First-principles data

Task: estimate the PBEsol result for the Nb4VC5 (110) surface (C2/m, #12) (11.8-Å-thick slab).
Answer: work function 3.6 eV

Task: estimate the HSE12s result for the ZrTi2Nb6 (010) surface (C2/m, #12) (4.6-Å-thick slab).
Answer: work function 4.3 eV

Task: estimate the PET-OMAD-S (machine-learned potential) result for a neutral Rh-on-La antisite in LaRhCuZn (R3m) (32-atom cell, from the pure elements).
Answer: defect formation energy 2.6 eV

Q: What does AM05 give for a Cd dopant on an Au site in Au3NbTe4 (P-43m, #215) (1/12 substitution)?
A: The substitution energy is 0.3 eV.

Q: What does HSE06 give for the Nb3Ru (001) surface (Cmcm, #63) (4.5-Å-thick slab) (remark: doubtful: it includes the strain energy of another functional's geometry)?
A: The surface energy is 2.6 J/m2.

Q: What does PBEsol give for an In dopant on an Al site (next to 6 Al, 3 Cu and 3 W) in WMoCu2Al8 (P312, #149) (1/24 substitution)?
A: The substitution energy is 1.0 eV.

Task: estimate the LDA result for the MnFe2Ge (110) surface (F-43m, #216) (6.0-Å-thick slab).
Answer: work function 4.7 eV

Q: What does PBEsol give for an Au dopant on a Ni site (site 2 of 3) in Ni8In2Bi (P4/mmm, #123) (1/32 substitution)?
A: The substitution energy is 0.1 eV.